{"formula": "rhombohedral Ta2RhC (tantalum rhodium carbide)", "sg": "R-3m", "case": "Mo_Ta, 1 in every 14 substituted", "xc": "HSE12", "density of states N(E) averaged over approximately EF ± 0.4 eV [states/eV per atom]": 0.347}
{"formula": "trigonal Hf3PtAl3Ge2 (hafnium platinum aluminum germanide)", "sg": "P31m", "case": "Ge_Al^{0}, 27-atom supercell", "xc": "DFT (r2SCAN)", "density of states N(E) averaged over approximately EF ± 0.4 eV [states/eV per atom]": 0.504}
{"formula": "tetragonal Y2TaPd9 intermetallic", "sg": "P4/mmm", "case": "Ta_Pd^{0} (site 4 of 4), 24-atom supercell", "xc": "hybrid DFT (HSE06)", "density of states N(E) averaged over approximately EF ± 0.4 eV [states/eV per atom]": 0.337}
{"formula": "B11 TiAg", "case": "In_Ti, 1 in every 16 substituted", "xc": "r2SCAN+D3(BJ)-ATM", "density of states N(E) averaged over approximately EF ± 0.4 eV [states/eV per atom]": 0.518}
{"formula": "rhombohedral VNi2Si3 (vanadium nickel silicide)", "sg": "R3m", "case": "Si_Ni^{0} (next to 5 Si and 3 V), 24-atom supercell", "xc": "r2SCAN+rVV10", "density of states N(E) averaged over approximately EF ± 0.4 eV [states/eV per atom]": 0.512}
{"formula": "tetragonal CaCo2BP", "sg": "I4mm", "case": "Mn_Co, 1 in every 10 substituted", "xc": "optB88-vdW", "density of states N(E) averaged over approximately EF ± 0.4 eV [states/eV per atom]": 0.486}
{"formula": "tetragonal La2Ru3CoGa4 intermetallic", "sg": "P-4m2", "xc": "DFT (r2SCAN)", "density of states N(E) averaged over approximately EF ± 0.4 eV [states/eV per atom]": 0.666}
{"formula": "cubic Ta6PdPt intermetallic", "sg": "Pm-3", "xc": "mBEEF", "remark": "doubtful: the average over energy may be far from the value at the Fermi level itself, and can even change the other way", "density of states N(E) averaged over approximately EF ± 0.4 eV [states/eV per atom]": 0.922}
{"formula": "monoclinic MgNiSi3 (magnesium nickel silicide)", "sg": "C2/m", "case": "Al_Ni, 1 in every 10 substituted", "xc": "DFT (r2SCAN)", "density of states N(E) averaged over approximately EF ± 0.4 eV [states/eV per atom]": 0.233}
{"formula": "Y2SnN", "sg": "P63/mmc", "case": "C substituting for N, 1 in 8", "xc": "r2SCAN+D3(BJ)-ATM", "density of states N(E) averaged over approximately EF ± 0.4 eV [states/eV per atom]": 0.333}
{"formula": "tetragonal SrRuO3 (strontium ruthenium oxide)", "sg": "I4/mcm", "case": "Be_Ru, 1 in every 8 substituted", "xc": "DFT (r2SCAN)", "density of states N(E) averaged over approximately EF ± 0.4 eV [states/eV per atom]": 0.203, "spin polarization ratio near the Fermi energy [%]": -65.85, "net spin magnetic moment per cell [Bohr magnetons]": 16, "maximum atom-resolved spin moment [Bohr magnetons]": 1.419}
{"formula": "orthorhombic Sr2Pd5Au5 intermetallic", "sg": "Pmmm", "case": "In_Au (12-fold site), 1 in every 10 substituted", "xc": "DFT (r2SCAN)", "density of states N(E) averaged over approximately EF ± 0.4 eV [states/eV per atom]": 0.362}
{"formula": "tetragonal Ca2Au4AgGa3 intermetallic", "sg": "P-4m2", "case": "Ga_i^{0}, 30-atom supercell", "xc": "optPBE-vdW", "density of states N(E) averaged over approximately EF ± 0.4 eV [states/eV per atom]": 0.396}
{"formula": "cubic ZrCoNiSn intermetallic", "sg": "F-43m", "case": "Ir_Co, 1 in every 8 substituted", "xc": "optB88-vdW", "density of states N(E) averaged over approximately EF ± 0.4 eV [states/eV per atom]": 0.895}
{"formula": "Y2Ni3AlSi4", "sg": "P-4m2", "case": "neutral Al interstitial, 30-atom cell", "xc": "DFT (PBEsol)", "density of states N(E) averaged over approximately EF ± 0.4 eV [states/eV per atom]": 0.296}
{"formula": "tetragonal HfTiPd2Cu2Al2", "sg": "P-4m2", "xc": "SCAN+rVV10", "density of states N(E) averaged over approximately EF ± 0.4 eV [states/eV per atom]": 0.407}